First-principles data

We ran binary-encounter-Bethe (BEB) theory on G0W0 levels//ωB97X-D3(BJ) on gaseous HfCl3(NEtMe) (name: trichloro(ethylmethylamido)hafnium) (remark: not checked against measurements) and found that its total electron ionization cross section at 10 eV is 0.0788 Å², its total electron ionization cross section at 12 eV is 0.443 Å², its total electron ionization cross section at 15 eV is 3.41 Å², its total electron ionization cross section at 20 eV is 9.42 Å², its total electron ionization cross section at 30 eV is 17.6 Å² and its total electron ionization cross section at 50 eV is 24.0 Å².
We ran binary-encounter-Bethe (BEB) theory on G0W0 levels//ωB97X-D3(BJ) on gaseous VMe3 (name: trimethylvanadium) (remark: not checked against measurements) and found that its total electron ionization cross section at 10 eV is 0.225 Å², its total electron ionization cross section at 12 eV is 1.03 Å², its total electron ionization cross section at 15 eV is 2.81 Å², its total electron ionization cross section at 20 eV is 6.28 Å², its total electron ionization cross section at 30 eV is 10.9 Å² and its total electron ionization cross section at 50 eV is 14.3 Å².
We ran binary-encounter-Bethe (BEB) theory on G0W0 levels//ωB97X-D3(BJ) on gaseous AlH(CF3) (name: hydrido(trifluoromethyl)aluminium) (remark: not checked against measurements) and found that its total electron ionization cross section at 10 eV is 0.139 Å², its total electron ionization cross section at 12 eV is 0.412 Å², its total electron ionization cross section at 15 eV is 0.987 Å², its total electron ionization cross section at 20 eV is 2.46 Å², its total electron ionization cross section at 30 eV is 5.07 Å² and its total electron ionization cross section at 50 eV is 7.47 Å².
We ran binary-encounter-Bethe (BEB) theory on G0W0 levels//ωB97X-D3(BJ) on gaseous Pd(allyl)(NH2) (name: (allyl)(amido)palladium) (remark: not checked against measurements) and found that its total electron ionization cross section at 10 eV is 0.671 Å², its total electron ionization cross section at 12 eV is 1.88 Å², its total electron ionization cross section at 15 eV is 4.02 Å², its total electron ionization cross section at 20 eV is 7.82 Å², its total electron ionization cross section at 30 eV is 13.1 Å² and its total electron ionization cross section at 50 eV is 17.3 Å².
We ran binary-encounter-Bethe (BEB) theory on Hartree-Fock orbitals with an ωB97M-V threshold on gaseous VO(OH)2 (name: dihydroxooxovanadium) (remark: not checked against measurements; its ionization threshold is unsure) and found that its total electron ionization cross section at 10 eV is 0.0252 Å², its total electron ionization cross section at 12 eV is 0.105 Å², its total electron ionization cross section at 15 eV is 0.434 Å² and its total electron ionization cross section at 20 eV is 1.80 Å².
When gaseous SeCl(SH) (name: chloro(sulfanyl)selenium) is calculated with binary-encounter-Bethe (BEB) theory on G0W0 levels//ωB97X-D3(BJ) (remark: not checked against measurements), the total electron ionization cross section at 10 eV is 0.126 Å², the total electron ionization cross section at 12 eV is 0.818 Å², the total electron ionization cross section at 15 eV is 2.59 Å², the total electron ionization cross section at 20 eV is 5.61 Å², the total electron ionization cross section at 30 eV is 9.35 Å² and the total electron ionization cross section at 50 eV is 11.9 Å².
When gaseous SnH2(NH2)2 (name: diamidodihydridotin) is calculated with binary-encounter-Bethe (BEB) theory on G0W0 levels//ωB97X-D3(BJ) (remark: not checked against measurements), the total electron ionization cross section at 10 eV is 0.0919 Å², the total electron ionization cross section at 12 eV is 0.525 Å², the total electron ionization cross section at 15 eV is 1.94 Å², the total electron ionization cross section at 20 eV is 4.40 Å², the total electron ionization cross section at 30 eV is 7.71 Å² and the total electron ionization cross section at 50 eV is 10.2 Å².
We ran binary-encounter-Bethe (BEB) theory on G0W0 levels//ωB97X-D3(BJ) on gaseous PCl2(SH) (name: dichloro(sulfanyl)phosphine) (remark: not checked against measurements) and found that its total electron ionization cross section at 10 eV is 0.00783 Å², its total electron ionization cross section at 12 eV is 0.576 Å², its total electron ionization cross section at 15 eV is 2.46 Å², its total electron ionization cross section at 20 eV is 6.07 Å², its total electron ionization cross section at 30 eV is 10.7 Å² and its total electron ionization cross section at 50 eV is 14.1 Å².